DFT results

* potassium metaniobate (KNbO3) (space group Pm), hafnium atom occupying a potassium lattice site (Hf_K), site fraction 1/6: LDA (remark: doubtful: it includes the strain energy of another functional's geometry) ΔE_sub -0.45 eV
* Pt3In7 (space group Im-3m), bismuth atom occupying an indium lattice site (Bi_In) (4-fold site), site fraction 1/28: GGA-PBEsol ΔE_sub 0.76 eV
* Bi2Pd (space group Pa-3), tin atom occupying a bismuth lattice site (Sn_Bi), site fraction 1/16: HSE06 ΔE_sub -0.03 eV
* Ti4Ir7Si6 (space group Im-3m), V substituting for Ti, 1 in 8: LDA (remark: doubtful: it includes the strain energy of another functional's geometry) ΔE_sub 1.57 eV
* ordered Sn0.375Ge0.625 (space group Fmm2), silicon atom occupying a germanium lattice site (Si_Ge) (site 2 of 3), site fraction 1/20: GGA-PBEsol ΔE_sub 0.18 eV
* Sc4GeS2 (space group P2_1/m), lead atom occupying a germanium lattice site (Pb_Ge), site fraction 1/4: r²SCAN ΔE_sub 0.86 eV
* triclinic bismuth orthotantalate, potassium atom occupying a bismuth lattice site (K_Bi) (site 2 of 2), site fraction 1/4: MACE-MPA-0+D3(BJ) (machine-learned potential) ΔE_sub 1.45 eV
* In4Al2N5P (space group P3m1), O substituting for N (site 5 of 5), 1 in 15: GAM (remark: doubtful) ΔE_sub -2.36 eV